First-principles data

1. amorphous In-Ga-Zn oxide (In:Ga:Zn = 5:1:6), O atom (bonded to 2 In and 2 Zn at 1.95 to 2.16 Å), defect-free, quenched sample 6: r²SCAN with semicore states (remark: such values missed their lab check; a learned potential made the glass) quadrupole coupling C_Q of ¹⁷O 1.84 MHz